tetragonal Cl5FTl2Zr (I4mm, No. 107) / r2SCAN+rVV10 shifted to the HSE06 gap / refractive index in the long-wavelength limit: 1.96 / optical dielectric constant: 3.86 / real refractive index (589 nm): 2.02 / zero-frequency electronic birefringence Δn(0): 0.013 / birefringence Δn at 589 nm: 0.016 / νd: 25
orthorhombic C5H6OS (P212121, No. 19) / r2SCAN+rVV10 shifted to the HSE06 gap / refractive index in the long-wavelength limit: 1.76 / optical dielectric constant: 3.11 / real refractive index (589 nm): 1.80 / zero-frequency electronic birefringence Δn(0): 0.156 / birefringence Δn at 589 nm: 0.172 / νd: 26
orthorhombic BaMnSe3Zn (Cmcm, No. 63) / r2SCAN+rVV10 shifted to the HSE06 gap / refractive index in the long-wavelength limit: 2.50 / optical dielectric constant: 6.24 / real refractive index (589 nm): 2.65 / zero-frequency electronic birefringence Δn(0): 0.058 / birefringence Δn at 589 nm: 0.074 / direct absorption onset at α = 1 μm⁻¹: 3.02 eV
tetragonal BiNaO8SeW (I-4, No. 82) / r2SCAN shifted to the HSE06 gap+SOC / refractive index in the long-wavelength limit: 2.07 / optical dielectric constant: 4.29 / real refractive index (589 nm): 2.13 / zero-frequency electronic birefringence Δn(0): 0.008 / birefringence Δn at 589 nm: 0.010 / νd: 25
Sr2GdCu2GaO7 (Ima2) / r2SCAN shifted to the HSE06 gap / refractive index in the long-wavelength limit: 2.12 / optical dielectric constant: 4.51 / real refractive index (589 nm): 2.25 / zero-frequency electronic birefringence Δn(0): 0.310 / birefringence Δn at 589 nm: 0.438 / νd: 9.8
orthorhombic InSbSe3 (Cmc21, No. 36) / r2SCAN+rVV10 shifted to the HSE06 gap / refractive index in the long-wavelength limit: 3.58 / optical dielectric constant: 12.8 / real refractive index (589 nm): 3.79 / zero-frequency electronic birefringence Δn(0): 0.146 / birefringence Δn at 589 nm: 0.715 / direct absorption onset at α = 1 μm⁻¹: 1.44 eV
ZnCrPa2O8 (C2/m) / r2SCAN shifted to the HSE06 gap / refractive index in the long-wavelength limit: 2.27 / optical dielectric constant: 5.16 / real refractive index (589 nm): 2.39 / zero-frequency electronic birefringence Δn(0): 0.072 / birefringence Δn at 589 nm: 0.155 / direct absorption onset at α = 1 μm⁻¹: 2.37 eV
monoclinic Cs2Pb2S2Se (C2/m, No. 12) / r2SCAN+rVV10 shifted to the HSE06 gap / refractive index in the long-wavelength limit: 2.60 / optical dielectric constant: 6.75 / real refractive index (589 nm): 3.05 / zero-frequency electronic birefringence Δn(0): 0.301 / birefringence Δn at 589 nm: 0.801 / direct absorption onset at α = 1 μm⁻¹: 1.59 eV
monoclinic Ce2MnS6Tl2 (C2/m, No. 12) / r2SCAN+rVV10 shifted to the HSE06 gap / refractive index in the long-wavelength limit: 2.77 / optical dielectric constant: 7.69 / real refractive index (589 nm): 2.72 / zero-frequency electronic birefringence Δn(0): 0.187 / birefringence Δn at 589 nm: 0.414 / direct absorption onset at α = 1 μm⁻¹: 1.57 eV
rhombohedral Mn3O8Pt (R-3m, No. 166) / r2SCAN+U+rVV10 shifted to the HSE06 gap / refractive index in the long-wavelength limit: 2.54 / optical dielectric constant: 6.46 / real refractive index (589 nm): 2.73 / zero-frequency electronic birefringence Δn(0): 0.563 / birefringence Δn at 589 nm: 0.654 / direct absorption onset at α = 1 μm⁻¹: 2.62 eV
monoclinic K2Mn2C12O12·2H2O (P21/c, No. 14) / r2SCAN+rVV10 shifted to the HSE06 gap / refractive index in the long-wavelength limit: 1.75 / optical dielectric constant: 3.07 / real refractive index (589 nm): 1.79 / zero-frequency electronic birefringence Δn(0): 0.066 / birefringence Δn at 589 nm: 0.074 / νd: 23
orthorhombic As4SiSr3 (Pnma, No. 62) / r2SCAN+rVV10 shifted to the HSE06 gap / refractive index in the long-wavelength limit: 3.32 / optical dielectric constant: 11.0 / real refractive index (589 nm): 4.74 / zero-frequency electronic birefringence Δn(0): 0.379 / birefringence Δn at 589 nm: 0.954 / direct absorption onset at α = 1 μm⁻¹: 1.77 eV